| compound | case | functional | remark | E$_{bind}$ (>0 = bound) relative to free CH$_{3}$•, charge 0 before and after [eV] | binding energy (positive if bound) relative to a free CH$_{3}$ radical, Fermi level at mid-gap of GaN [eV] |
|---|---|---|---|---|---|
| a Ga dangling bond (backed by three N) with added CH3 near the interface of Si3N4 on the polar faces of GaN | 0.6 Å into the GaN from interface 1, the Ga face, (0001), of GaN against Si3N4 | HSE | one site in one model; the site was built around H, so may be tight; a lower structure may be missing; its depth differs with its charge; not checked against measurements | 1.51 | 0.46 |